Ag8InGa2 intermetallic in Cm by optB88-vdW (remark: doubtful: it includes the strain energy of another functional's geometry) => energy of mixing from Ag8In3 and Ag8Ga3 in the C2/m structure 2.806 meV/atom